* clean monoclinic HfO2(-111) slab, surface Hf atom (bonded to 6 O, and to F of the adsorbate; 0.8 Å below the adsorbate-free surface's top heavy atom) beside intact adsorbed MoF6, at a coverage of 0.76/nm²: PBEsol ΔSCF on r2SCAN+rVV10 geometries (remark: its lab check passed, but had no case like this; its calibration, in a metal, may not carry over; at best metastable, as a reacted form is lower; less sure for a transition metal in a compound) core-level Hf 4f7/2 binding energy (from the vacuum level of the adsorbate-free surface, calibrated to one measured line) 21.20 eV
* α-cristobalite SiO2(101) with 4.9 single silanols per nm², Hf atom (in C10H12HfLaO3; bonded to 3 O, and to 2 O of the surface) of the adsorbed product of the step Hf-O-H* + LaCp3 → Hf-O-La(C5H5)2* + CpH (earlier: HfCl4 binds at O-H and loses Cl as HCl, then H2O replaces the grafted group's Cl with OH, releasing HCl (three times)), coverage 0.61 per nm²: PBEsol ΔSCF on r2SCAN+rVV10 geometries (remark: its lab check passed, but had no case like this; its calibration, in a metal, may not carry over; the product may have lower forms; less sure, as electrons probably drifted into a level that the hole pulls down; less sure for a transition metal in a compound) core-level Hf 4f7/2 binding energy (from the vacuum level of the adsorbate-free surface, calibrated to one measured line) 22.15 eV